Q: What does DFT (PBEsol) give for a neutral H interstitial defect ($\mathrm{H_{i}}$) in rhombohedral Y$_{8}$CTe$_{3}$S$_{3}$ (space group R$\bar{3}$m) (30-atom supercell, elemental reference states)?
A: The defect formation energy is -0.65 eV.

Q: What does DFT-LDA give for a neutral Ge monovacancy ($\mathrm{V_{Ge}}$) (site 4 of 9) in triclinic Sn$_{3}$Ge$_{9}$Si$_{2}$ (space group P1) (28-atom supercell, elemental reference states) (remark: doubtful: it includes the strain energy of another functional's geometry)?
A: The defect formation energy is 2.09 eV.

Task: estimate the AM05 result for a neutral O interstitial defect ($\mathrm{O_{i}}$) in tetragonal Ag$_{2}$CaSi$_{2}$ (space group I4/mmm) (25-atom supercell, elemental reference states) (remark: doubtful: it includes the strain energy of another functional's geometry).
Answer: defect formation energy -2.14 eV

Task: estimate the DFT (PBEsol) result for a neutral Cd monovacancy ($\mathrm{V_{Cd}}$) (site 1 of 2) in monoclinic ordered Cd$_{0.25}$Zn$_{0.75}$O (space group Pm) (32-atom supercell, elemental reference states).
Answer: defect formation energy 4.55 eV